Computed values

[r2SCAN+rVV10] clean GaAs(110) surface, surface Ga atom (bonded to 3 As, and to O of the adsorbate; 0.4 Å below the adsorbate-free surface's top heavy atom) beside intact adsorbed RuO4, coverage 0.74 per nm² (remark: partly dissociated, with a bond stretched by over 18%; a bond of the surface opens): d_min(Ga–As) = 2.43 Å, length of the longest gallium–arsenic bond = 2.45 Å, length of the Ga-O bond to the adsorbed species = 1.89 Å